Sc2S2Te (Immm)
functional: HISS
calculated minimum direct band gap: 2.578 eV

V3Se (Pm-3n)
functional: SCAN
remark: doubtful: it includes the strain energy of another functional's geometry
formation energy: -0.28 eV per atom

KLaS2(11-20) surface (R-3m), 12.7 Å film
functional: PBEsol+D3(BJ)
electron affinity: 2.14 eV

SrCa2Zn2Ga2(11-20) surface (R-3m), 4.5 Å film
functional: r2SCAN
remark: doubtful
density of states N(E) averaged over approximately EF ± 0.2 eV: 0.469 states/eV per atom

BaCaPb (P4/nmm), (101) surface, 8.9 Å film
functional: PBEsol
valence band maximum below the vacuum level: 3.64 eV

Mg5Sc3 (Cmmm), Nb substituting for Sc (14-fold site), 1 in 12
functional: PBEsol
density of states N(E) averaged over approximately EF ± 0.4 eV: 0.864 states/eV per atom

MgMnBi2S4Cl2(010) surface (C2/m), 7.7 Å film
functional: r2SCAN+rVV10
remark: not the ground state
largest single-site spin moment (m_max): 4.450 μB

Hf3GaN2 (P63/mmc)
functional: r2SCAN
unit-cell edge length a: 3.182 Å
unit-cell parameter c: 19.28 Å

Tl2LiMnH6 (P-3m1)
functional: LDA
net magnetic moment μ: 0.20 μ_B/atom

Zr7TaC4N4 (Pm), Mo_Zr defect (site 3 of 7), 1 in 21
functional: r2SCAN
unit-cell edge length a: 7.756 Å
cell parameter along the b axis: 3.204 Å
unit-cell parameter c: 7.868 Å
⟨dNN⟩ (dopant site, 6-fold coordination): 2.261 Å
per-atom volume change ΔV/V0: -0.756 %

VCo3 (Pm-3m), Ir substituting for Co, 1 in 24
functional: HSE06
substitution energy: -1.16 eV

MgNiO2 (Pmmm), Cu_Ni defect, 1 in 8
functional: PBEsol
substitution energy: 0.45 eV

TiS (P-6m2), Al_Ti defect, 1 in 18
functional: HSE06
density of states N(E) averaged over approximately EF ± 0.4 eV: 0.170 states/eV per atom

RuPtNi2Al4 (P4/mmm), Cu_Ni defect (site 1 of 2), 1 in 8
functional: HSE06
density of states N(E) averaged over approximately EF ± 0.4 eV: 0.280 states/eV per atom

Mn2Fe9Co5 (P4/mmm)
functional: r2SCAN
density of states N(E) averaged over approximately EF ± 0.4 eV: 0.539 states/eV per atom
spin polarization near the Fermi level: -8.73 %
largest single-site spin moment (m_max): 2.761 μB

Mg4Zr3TiO12 (P-1)
functional: LDA
remark: doubtful: it includes the strain energy of another functional's geometry
ΔE_mix vs. Pnma MgTiO3 and Pnma MgZrO3: 9.829 meV atom⁻¹

Mg2Sc3Ni2(110) surface (Cmmm), 7.2 Å film
functional: r2SCAN
net magnetic moment μ: 0.10 μ_B/atom

GaAl3PSb3 (R3m)
functional: PBEsol
frequency of the lowest Γ-point optical mode (negative values denote imaginary frequencies): 41.40 cm-1

Rh2Pd13 (P-1)
functional: PBEsol
remark: without LO-TO splitting
maximum zone-center phonon frequency (no LO-TO splitting): 227 cm-1

Sr2Au4InSn3 (C222), Pt_Au defect (site 2 of 3), 1 in 12
functional: PET-OMAD-S (machine-learned potential)
substitution energy: -0.31 eV

Mg2Au3Bi (P4/mmm), (101) surface, 15.8 Å film
functional: PBEsol
surface energy: 0.97 J/m²

TaMoS4 (R3m), H_i (q = 0) defect, 24-atom cell, from the pure elements
functional: rev-vdW-DF2
remark: doubtful: it includes the strain energy of another functional's geometry
formation enthalpy: -0.40 eV

CdHg3Te4 (R3m), Li substituting for Hg (site 2 of 3), 1 in 12
functional: HSE06
calculated maximum gap around the Fermi energy: 0.451 eV
calculated energy separation between the highest filled and lowest empty states: 0.000 eV

Ca2MgPt4Al3 (P-4m2), V_Pt (q = 0) defect (site 3 of 3), 40-atom cell
functional: r2SCAN+SOC
density of states N(E) averaged over approximately EF ± 0.4 eV: 0.399 states/eV per atom

Mg2Zn2SnHg3Te8 (C2)
functional: PBEsol
density ρ: 5.919 g/cm³
mean nearest-neighbour (NN) spacing: 2.718 Å
unit-cell edge length a: 9.131 Å
cell parameter along the b axis: 12.90 Å
unit-cell parameter c: 9.150 Å
conventional-cell β: 90.04 °

Mn3Fe3Co5Si5 (R3m)
functional: PBEsol
volume per atom: 10.6 Å3/atom

MgLaNiAl(110) surface (Cmc21), 11.9 Å film
functional: HISS+SOC
density of states N(E) averaged over approximately EF ± 0.2 eV: 0.443 states/eV per atom

Bi2O2Se(001) surface (C2/c), 5.7 Å film
functional: r2SCAN
valence band maximum below the vacuum level: 6.20 eV
experiment: Bi2O2Se (I4/mmm): ionisation energy = 5.1 eV (n-type, valence band level)

Ca2PdPt5Al4 (Cmmm)
functional: PBEsol
Hill shear modulus: 75.44 GPa
Young's modulus E in the Hill approximation: 192.4 GPa
maximum zone-centre phonon frequency ω_max of the modelled cell: 427.9 cm-1
ΔE_mix vs. P6/mmm CaPt3Al2 and P6/mmm CaPd3Al2: -3.610 meV atom⁻¹
Poisson's ratio (Hill): 0.275
longitudinal wave velocity of the polycrystalline aggregate: 4.910 km s⁻¹

In3GaAl4N8 (P3m1), V_Al (q = 0) defect (site 2 of 4), 48-atom cell
functional: r2SCAN
mean outward NN displacement Δr around the defect: 0.352 Å
largest displacement magnitude among host-lattice atoms: 0.394 Å

Sc6Ru5Ge (Immm)
functional: PBEsol
bulk modulus: 147 GPa

Pt3In2 (P63/mmc), Co_Pt defect, 1 in 24
functional: PET-OMat-S (machine-learned potential)
substitution energy: 1.24 eV